According to hybrid DFT (HSE06), Be2MgSe3 in #5 has a calculated electronic band gap of 3.66 eV.
At the DFT (r2SCAN) level, Ge2N4Sn in #82 shows a calculated electronic band gap of 1.56 eV.
At the DFT (r2SCAN) level, Pb2SeZr6 in #189 shows a calculated electronic band gap of 0.00 eV.
At the DFT (r2SCAN) level, ordered Mg0.5Zn0.5NiSb in #122 shows a calculated electronic band gap of 0.00 eV.